ScMnCl5 in C2/c / GGA-PBEsol (remark: without LO-TO splitting) / highest zone-center phonon: 340 cm⁻¹
hexagonal Cu2Co5Ru in P-6m2 / MACE-MPA-0 (machine-learned potential) (remark: without LO-TO splitting) / highest zone-center phonon: 233 cm⁻¹
monoclinic Zn4Hg3Te7 in Cm / GGA-PBEsol (remark: without LO-TO splitting) / highest zone-center phonon: 184 cm⁻¹
monoclinic NiRu2PtGe4 in Pm / PET-OMat-S (machine-learned potential) (remark: without LO-TO splitting) / highest zone-center phonon: 269 cm⁻¹
hexagonal GaFe3Ge2 in P6/mmm / PET-OMat-S (machine-learned potential) (remark: without LO-TO splitting) / highest zone-center phonon: 305 cm⁻¹
trigonal Al6CuCo3 in P3m1 / MACE-MPA-0 (machine-learned potential) (remark: without LO-TO splitting) / highest zone-center phonon: 345 cm⁻¹
orthorhombic AlZnY in Imm2 / PET-MAD-S 1.6 (machine-learned potential) (remark: without LO-TO splitting) / highest zone-center phonon: 290 cm⁻¹
monoclinic BiBr2I in C2/m / MACE-MPA-0+D3(BJ) (machine-learned potential) (remark: without LO-TO splitting) / highest zone-center phonon: 164 cm⁻¹
orthorhombic Ga5AlCu2Gd2 in Amm2 / PET-OMat-S (machine-learned potential) (remark: without LO-TO splitting) / highest zone-center phonon: 348 cm⁻¹
rhombohedral Sn3Pb4Se2Te5 in R3m / PET-OMat-S (machine-learned potential) (remark: without LO-TO splitting) / highest zone-center phonon: 137 cm⁻¹
UNi2In in Fm-3m, +3.6% biaxial strain in the (001) plane / r²SCAN (remark: without LO-TO splitting) / highest zone-center phonon: 168 cm⁻¹
trigonal GaScHf6N in P3m1 / GGA-PBEsol (remark: without LO-TO splitting) / highest zone-center phonon: 493 cm⁻¹
rhombohedral Pt2Co7Y3 in R-3m / SevenNet-0 (machine-learned potential) (remark: without LO-TO splitting) / highest zone-center phonon: 242 cm⁻¹
orthorhombic Mo3NbC4 in Fmm2 / PET-OMat-S (machine-learned potential) (remark: without LO-TO splitting) / highest zone-center phonon: 641 cm⁻¹
tetragonal CdZn7Ba2 in P-4m2 / PET-OMat-S (machine-learned potential) (remark: doubtful: it relaxed to a cell whose proportions differ from the given one's by over 8%; without LO-TO splitting) / highest zone-center phonon: 146 cm⁻¹
trigonal PbGeSeO6 in P312 / MACE-MPA-0 (machine-learned potential) (remark: without LO-TO splitting) / highest zone-center phonon: 646 cm⁻¹
In2AlAs3 in Imm2 / r²SCAN (remark: without LO-TO splitting) / highest zone-center phonon: 343 cm⁻¹
monoclinic Sn3Co7 in C2/m / MACE-MPA-0 (machine-learned potential) (remark: without LO-TO splitting) / highest zone-center phonon: 234 cm⁻¹
triclinic C2H7N3O2 in P-1, P = 2 GPa / HSE06+D3(BJ) (remark: without LO-TO splitting) / highest zone-center phonon: 3341 cm⁻¹
orthorhombic Co5Fe2 in Immm / MACE-MPA-0 (machine-learned potential) (remark: without LO-TO splitting) / highest zone-center phonon: 218 cm⁻¹
orthorhombic Eu2STe in Pmc21 / SevenNet-l3i5 (machine-learned potential) (remark: without LO-TO splitting) / highest zone-center phonon: 226 cm⁻¹
tetragonal Pb3Sn3Se5Te in P4mm / PET-OMAD-S (machine-learned potential) (remark: without LO-TO splitting) / highest zone-center phonon: 139 cm⁻¹
monoclinic HgKO in C2/m / GGA-PBEsol (remark: without LO-TO splitting) / highest zone-center phonon: 386 cm⁻¹
cubic BaSiF6 (barium fluorosilicate) in Fm-3m / GGA-PBEsol (remark: without LO-TO splitting) / highest zone-center phonon: 688 cm⁻¹